Calculated properties

We ran r2SCAN on SrB4O7 (Pmn21) and found that its hole effective mass along the c axis is 2.5 m0, its hole effective mass along a is 11 m0 and its m_h* (∥ b) is 12 m0. When ordered K0.75Na0.25Te (No. 71) is calculated with r2SCAN+rVV10, the m_h* (∥ b) is 0.76 m0, the hole effective mass along a is 0.83 m0 and the hole effective mass along the c axis is 3.0 m0. We ran r2SCAN+U on orthorhombic CoGdO3 and found that its hole effective mass along a is 2.3 m0, its m_h* (∥ b) is 2.8 m0 and its hole effective mass along the c axis is 6.2 m0. When TaSc3O7 (No. 63) is calculated with r2SCAN, the hole effective mass along a is 1.1 m0, the hole effective mass along the c axis is 2.1 m0 and the m_h* (∥ b) is 2.8 m0. We ran r2SCAN on PuSrLi2O6 (No. 148) and found that its hole effective mass m_h* in the (001) plane is 4.5 m0 and its hole effective mass along the c axis is 7.5 m0. We ran r2SCAN+rVV10 on C8H16Br4S2Te (No. 14) and found that its m* of holes at 3° from the a-axis is 2.1 m0, its m_h* (∥ b) is 6.4 m0 and its hole effective mass at 3° from the c* axis is 19 m0. We ran r2SCAN on NpAlBaO6 (No. 149) and found that its hole effective mass m_h* in the (001) plane is 4.7 m0 and its hole effective mass along the c axis is 2.9 m0. We ran r2SCAN+rVV10 on RuCu2KBr8 (No. 2) and found that its effective mass of holes at 2° to the c-axis is 1.2 m0, its m_h at 8° to the (100) plane normal is 4.0 m0 and its effective mass of holes at 5° to the ac-plane normal is 19 m0. When Hg3Cu6Sb4S12 (No. 146) is calculated with r2SCAN, the hole effective mass m_h* in the (001) plane is 0.67 m0 and the hole effective mass along the c axis is 1.3 m0. When SbH4PO4F6 (C2/c) is calculated with r2SCAN+rVV10, the m_h* (∥ b) is 12 m0, the m* of holes at 7° from the a-axis is 16 m0 and the hole effective mass at 7° from the c* axis is 42 m0. When Ta2SrLi2O7 (No. 139) is calculated with r2SCAN, the hole effective mass m_h* in the (001) plane is 2.2 m0 and the hole effective mass along the c axis is 3.9 m0. When Ca5AgCl12 (C2/m) is calculated with r2SCAN+rVV10, the m* of holes at 15° from the a-axis is 27 m0. We ran r2SCAN on P2O5 (No. 92) and found that its hole effective mass m_h* in the (001) plane is 6.1 m0 and its hole effective mass along the c axis is 2.1 m0. We ran r2SCAN+U on LiAg3Mn2O6 (C2/m) and found that its m_h* (∥ b) is 1.0 m0, its m_h at 3° to the (100) plane normal is 1.2 m0 and its effective mass of holes at 3° to the c-axis is 1.6 m0. We ran r2SCAN on KGa(SeO4)2 (C2/m) and found that its m_h* (∥ b) is 1.6 m0, its effective mass of holes at an angle of 7° to [10−1] is 3.3 m0 and its effective mass of holes at an angle of 5° to [101] is 16 m0. We ran r2SCAN on CePbRa2O6 (No. 148) and found that its hole effective mass m_h* in the (001) plane is 1.3 m0 and its hole effective mass along the c axis is 1.2 m0.